HSE06 gives monoclinic Ag₂K₂S₄Th (C2/m, no. 12) (-1.6% uniaxial strain parallel to [100]) a calculated minimum direct energy gap of 2.456 eV, an energy difference ΔE with respect to the unstrained lattice of 1.455 meV atom⁻¹ and a σ_uniaxial (tensile > 0) of -1.138 GPa.
HSE06 gives orthorhombic S₂Sc₂Se (Immm, no. 71) a lattice constant a of 3.757 Å, a unit-cell parameter b of 5.103 Å, a cell parameter along the c axis of 11.89 Å, a mass density of 3.393 g cm⁻³ and an average distance from each atom to its closest neighbor of 2.584 Å.
HSE06 gives NiSc2SiO6 (R-3) a calculated band gap of 5.48 eV.
r²SCAN gives orthorhombic AgCs₃O₂ (Ibam, no. 72) an E_form of -0.96 eV per atom.